| crystal | space group | method | result |
|---|---|---|---|
| GdBe₃As₃ | No. 148 | HSE06 hybrid DFT | computed minimum direct band gap 1.39 eV |
| Cs₂RbFeCl₆ | No. 225 | r2SCAN+U+rVV10 | computed minimum direct band gap 2.63 eV |
| Rb₂Tl₃NpS₆ | No. 12 | HSE06 hybrid DFT | computed minimum direct band gap 1.78 eV; computed electronic band gap E_g with SOC included 1.33 eV; computed smallest direct gap including spin–orbit coupling (SOC) 1.41 eV |
| AsI₃F₆ | No. 2 | HSE06 hybrid DFT | computed minimum direct band gap 2.40 eV; computed electronic band gap E_g with SOC included 2.25 eV; computed smallest direct gap including spin–orbit coupling (SOC) 2.34 eV |
| KPbAsF₆ | No. 143 | HSE06 hybrid DFT | computed minimum direct band gap 6.68 eV; computed electronic band gap E_g with SOC included 5.52 eV; computed smallest direct gap including spin–orbit coupling (SOC) 6.23 eV |
| Cd₂TeSe | No. 122 | GW (G₀W₀@r2SCAN) | computed minimum direct band gap 1.67 eV; Z(VBM) 0.77; Z_CBM 0.80; computed electronic band gap E_g with SOC included 1.49 eV; computed smallest direct gap including spin–orbit coupling (SOC) 1.49 eV |
| Cu3Mo2O9 | Pnma | r2SCAN+U | computed minimum direct band gap 2.13 eV |
| TlUCl4 | C2/c | HSE06 hybrid DFT | computed minimum direct band gap 0.84 eV |
| Na₃AuIn₃O₈ | No. 12 | r2SCAN meta-GGA | computed minimum direct band gap 1.05 eV; computed electronic band gap E_g with SOC included 0.64 eV |
| Ce₃PuO₈ | No. 65 | HSE06 hybrid DFT | computed minimum direct band gap 2.71 eV |
| FeHP₂O₇ | No. 14 | HSE06 hybrid DFT | computed minimum direct band gap 4.03 eV |
| LiCaVF₆ | No. 149 | HSE06 hybrid DFT | computed minimum direct band gap 3.73 eV |
| Na₃Bi₂MnSe₆ | No. 2 | HSE06 hybrid DFT | computed minimum direct band gap 0.55 eV; computed electronic band gap E_g with SOC included 0.31 eV |
| Cs2Ga2O(BO3)2 | P21/c | HSE06 hybrid DFT | computed minimum direct band gap 5.74 eV; computed electronic band gap E_g with SOC included 5.74 eV |
| Sr₃CaPo₄ | No. 65 | r2SCAN+rVV10 | computed minimum direct band gap 1.86 eV; computed electronic band gap E_g with SOC included 1.08 eV |
| Rb₂BaHg₂S₄ | No. 12 | HSE06 hybrid DFT | computed minimum direct band gap 2.09 eV; computed electronic band gap E_g with SOC included 2.07 eV; computed smallest direct gap including spin–orbit coupling (SOC) 2.07 eV |
| C₈H₁₂CuN₄O₆V₂ | No. 14 | HSE06 hybrid DFT | computed minimum direct band gap 3.13 eV |
| Rb₄K₂BiAs | No. 187 | r2SCAN+rVV10 | computed minimum direct band gap 0.35 eV; computed electronic band gap E_g with SOC included 0.00 eV |
| Ca₂CrRuO₆ | No. 12 | HSE06 hybrid DFT | computed minimum direct band gap 1.87 eV |
| K₃NaPd₂F₉ | No. 164 | HSE06 hybrid DFT | computed minimum direct band gap 1.32 eV |
| Rb₃Cm(PO₄)₂ | No. 164 | HSE06 hybrid DFT | computed minimum direct band gap 6.17 eV; computed electronic band gap E_g with SOC included 5.51 eV |
| C₂₁H₁₆ClNO | No. 2 | HSE06 hybrid DFT | computed minimum direct band gap 3.27 eV; computed electronic band gap E_g with SOC included 3.22 eV |
| Pb₂NiNpO₈ | No. 65 | HSE06 hybrid DFT | computed minimum direct band gap 2.63 eV |
| C₁₄H₁₄Cl₂HgN₂O | No. 2 | r2SCAN+rVV10 | computed minimum direct band gap 2.20 eV; computed electronic band gap E_g with SOC included 2.14 eV |